Task: estimate the r²SCAN result for tetragonal Cu4Pd5W [P4/mmm, #123].
Answer: absorption cross section per particle volume (C_abs/V) for a small sphere immersed in water, 400 to 700 nm 15 μm²/μm³ and absorption cross section per particle volume (C_abs/V) for a small sphere immersed in water, 700 to 1350 nm 4.1 μm²/μm³

Q: What does r²SCAN give for tetragonal FeMn4Rh5 [P4/mmm, #123]?
A: The absorption cross section per particle volume (C_abs/V) for a small sphere immersed in water, 400 to 700 nm is 14 μm²/μm³ and the absorption cross section per particle volume (C_abs/V) for a small sphere immersed in water, 700 to 1350 nm is 5.4 μm²/μm³.